Calculated properties

Q: What does LC-ωPBE-D3(BJ)/SMD//B3LYP-D4 give for HF-mediated Si–O bond hydrolysis in Si(OH)₂F–OSi(OH)₃ (SiO₂ cluster model) in water (3 additional explicit water molecules, 1 M etchant, associative mechanism) (remark: this method missed its lab check)?
A: The largest free energy barrier at 25 °C measured from the reactants or any preceding minimum is 62.0 kJ mol⁻¹ and the log₁₀(k_TST/s⁻¹) per bond (25 °C, [etchant] = 1 M) is 1.9.

Q: What does LC-ωPBE-D3(BJ)/SMD//B3LYP-D4 give for the aqueous cleavage of the Ta-O bond of TaO(OH)2-OTaO(OH)2 (a cluster model of Ta2O5) by acid hydrolysis with H3O⁺ (2 further explicit waters, etchant at 1 mol/L, hydrolysis) (remark: this method missed its lab check; rough, as its top isn't a saddle; the metal has fewer neighbors than in many solids, so may react far more easily than its film; the metal may hold too few waters; ωB97M-V's barriers on metals are below measured ones; forms with a further bridge, which can be much lower, were left out)?
A: The largest free energy barrier at 25 °C measured from the reactants or any preceding minimum is 55.6 kJ mol⁻¹ and the log₁₀(k_TST/s⁻¹) per bond (25 °C, [etchant] = 1 M) is 3.0.

Q: What does PBE0-D3(BJ)/SMD//B3LYP-D4 give for hydrolytic cleavage of the aluminum–phosphorus bond of the AlP model compound Al(OH)₂(H₂O)-PH₂ by H₃O⁺ in aqueous acid (reactants plus 3 explicit H2O, etchant conc. 1 M, hydrolysis route) (remark: this method missed its lab check; the metal has fewer neighbors than in many solids, so may react far more easily than its film; the metal may hold too few waters; ωB97M-V's barriers on metals are below measured ones)?
A: The largest free energy barrier at 25 °C measured from the reactants or any preceding minimum is 31.3 kJ mol⁻¹ and the log₁₀(k_TST/s⁻¹) per bond (25 °C, [etchant] = 1 M) is 7.3.

Q: What does LC-ωPBE-D3(BJ)/SMD//B3LYP-D4 give for the aqueous cleavage of the Si-O bond of Si-OH at a corner of the cage Si4O6, whose other corners bear H (a cluster model of SiO2) by acid hydrolysis with H3O⁺ (3 additional explicit water molecules, 1 M etchant, associative mechanism) (remark: this method missed its lab check; probably too high, as the hydronium must stay beside the bond)?
A: The largest free energy barrier at 25 °C measured from the reactants or any preceding minimum is 72.2 kJ mol⁻¹ and the log₁₀(k_TST/s⁻¹) per bond (25 °C, [etchant] = 1 M) is 0.1.

Task: estimate the DLPNO-CCSD(T)/CBS//B3LYP-D4 plus ωB97M-V/SMD solvation result for aqueous Si–Si hydrolysis of the silicon model cluster Si(SiH₃)F₂–SiH₃ (extra explicit H2O: 4, medium: pure water, mechanism: associative) (remark: this method missed its lab check).
Answer: largest free energy barrier at 25 °C measured from the reactants or any preceding minimum 89.4 kJ mol⁻¹ and log10(k_Eyring/s⁻¹) per bond at 25 °C in pure water -2.9

Q: What does r2SCAN-D4/SMD//B3LYP-D4 give for the aqueous cleavage of the In-P bond of In(OH)2(H2O)-PH2 (a cluster model of InP) by acid hydrolysis with H3O⁺ (1 further explicit water, etchant at 1 mol/L, hydrolysis) (remark: this method missed its lab check; the metal has fewer neighbors than in many solids, so may react far more easily than its film; the metal may hold too few waters; with so few waters the barrier may be far off; ωB97M-V's barriers on metals are below measured ones)?
A: The largest free energy barrier at 25 °C measured from the reactants or any preceding minimum is 91.1 kJ mol⁻¹ and the log₁₀(k_TST/s⁻¹) per bond (25 °C, [etchant] = 1 M) is -3.2.

Q: What does ωB97M-V/SMD//B3LYP-D4 give for aqueous Si-Ge scission with the HF/H₃O⁺ pair as the etchant (SiH(GeH₃)(OH)-GeH₃ cluster for SiGe) (with 3 extra waters treated explicitly, 1 mol L⁻¹ preassembled etchant, via an associative path other than the lowest path identified) (remark: this method missed its lab check; ωB97M-V's barriers for Ge and SiGe are far above those from measured etch rates)?
A: The largest free energy barrier at 25 °C measured from the reactants or any preceding minimum is 91.5 kJ mol⁻¹.

Task: estimate the PBE0-D3(BJ)/SMD//B3LYP-D4 result for the aqueous cleavage of the Al-P bond of Al(OH)2(H2O)-PH2 (a cluster model of AlP) by OH⁻ (3 further explicit waters, etchant at 1 mol/L, hydrolysis) (remark: this method missed its lab check; the metal has fewer neighbors than in many solids, so may react far more easily than its film; the metal may hold too few waters; ωB97M-V's barriers on metals are below measured ones).
Answer: largest free energy barrier at 25 °C measured from the reactants or any preceding minimum 35.2 kJ mol⁻¹ and log₁₀(k_TST/s⁻¹) per bond (25 °C, [etchant] = 1 M) 6.6

Q: What does r2SCAN-D4/SMD//B3LYP-D4 give for the aqueous cleavage of the Si-O bond of Si(OH)3-OB(OH)2 (a cluster model of borosilicate glass) by H2F3⁻ (3 further explicit waters, etchant at 1 mol/L, associative path) (remark: this method missed its lab check)?
A: The largest free energy barrier at 25 °C measured from the reactants or any preceding minimum is 39.4 kJ mol⁻¹ and the log₁₀(k_TST/s⁻¹) per bond (25 °C, [etchant] = 1 M) is 5.9.

Q: What does LC-ωPBE-D3(BJ)/SMD//B3LYP-D4 give for the aqueous cleavage of the Si-O bond of Si(OH)3-OH by F⁻ with NH4⁺ (3 further explicit waters, etchant at 1 mol/L, its parts already together, an alternative to the lowest path found, associative path) (remark: this method missed its lab check; a structure keeps a stray imaginary mode)?
A: The largest free energy barrier at 25 °C measured from the reactants or any preceding minimum is 61.3 kJ mol⁻¹.

Q: What does PBE0-D3(BJ)/SMD//B3LYP-D4 give for the aqueous oxidation of the Si-H bond of Si(OH)-H on an edge of a ten-atom cage cut from silicon and capped with H, as on a (100) face (a cluster model of silicon) by peracetic acid with HF (3 further explicit waters, etchant at 1 mol/L, its parts already together, multistep oxidation) (remark: this method missed its lab check)?
A: The largest free energy barrier at 25 °C measured from the reactants or any preceding minimum is 82.8 kJ mol⁻¹ and the log10 k (Eyring, per bond, k in s⁻¹, 25 °C, 1 M preassociated etchant) is -1.7.

Q: What does ωB97M-V/C-PCM//B3LYP-D4 give for the aqueous cleavage of the Si-P bond of SiH2(OH)-PH2 (a cluster model of phosphorus-doped silicon) by HF2⁻ with NH4⁺ (3 additional explicit water molecules, 1 M preassociated etchant, associative pathway) (remark: this method missed its lab check)?
A: The largest free energy barrier at 25 °C measured from the reactants or any preceding minimum is 61.9 kJ mol⁻¹ and the log10 k (Eyring, per bond, k in s⁻¹, 25 °C, 1 M preassociated etchant) is 1.9.

Q: What does r2SCAN-D4/SMD//B3LYP-D4 give for Si(SiH₃)₃-Cl + OH⁻ (Si-Cl cleavage in water, cluster model of halogen-etched Si) (plus 6 explicit H2O, etchant conc. 1 M, proceeding associatively on a path other than the lowest found) (remark: this method missed its lab check; rough, as a constrained structure stands in for a saddle)?
A: The largest free energy barrier at 25 °C measured from the reactants or any preceding minimum is 31.9 kJ mol⁻¹.

Q: What does ωB97M-V/C-PCM//B3LYP-D4 give for Si-C bond cleavage of the Si(OH)₃-CH₂F cluster by molecular HF in aqueous solution (pristine or plasma-exposed low-k film model) (plus 3 explicit H2O, etchant conc. 1 M, proceeding associatively on a path other than the lowest found) (remark: this method missed its lab check)?
A: The largest free energy barrier at 25 °C measured from the reactants or any preceding minimum is 156.4 kJ mol⁻¹.

Q: What does PBE0-D3(BJ)/SMD//B3LYP-D4 give for the oxidation of the Ga–P bond in the GaP cluster model Ga(OH)₂(H₂O)-PH₂ by H₂O₂ in aqueous solution (multistep oxidation in 1 M etchant with 4 extra explicit solvent waters) (remark: this method missed its lab check; the metal has fewer neighbors than in many solids, so may react far more easily than its film; the metal may hold too few waters; ωB97M-V's barriers on metals are below measured ones)?
A: The largest free energy barrier at 25 °C measured from the reactants or any preceding minimum is 96.4 kJ mol⁻¹ and the log₁₀(k_TST/s⁻¹) per bond (25 °C, [etchant] = 1 M) is -4.1.

Task: estimate the r2SCAN-D4/SMD//B3LYP-D4 result for the SiF₃-OAl(OH)₃⁻ Si-O bond cleaved by OH⁻ in water (cluster model of Al silicate) (3 additional explicit water molecules, 1 M etchant, associative mechanism) (remark: this method missed its lab check; continuum solvation is poor at so high a charge; the metal has fewer neighbors than in many solids, so may react far more easily than its film; the metal may hold too few waters; forms with a further bridge, which can be much lower, were left out).
Answer: largest free energy barrier at 25 °C measured from the reactants or any preceding minimum 66.6 kJ mol⁻¹ and log₁₀(k_TST/s⁻¹) per bond (25 °C, [etchant] = 1 M) 1.1